First-principles data

## Li3InN2 (Ia-3)
r²SCAN results
main component Vzz of the EFG tensor at Li: 0.21 ×10²¹ V/m²
(Vxx − Vyy)/Vzz at the Li site: 0.67
unsigned quadrupole coupling constant (QCC) of Li: 0.205 MHz
highest Li NQR frequency: 0.110 MHz
main component Vzz of the EFG tensor at In: 1.69 ×10²¹ V/m²
(Vxx − Vyy)/Vzz at the In site: 0.00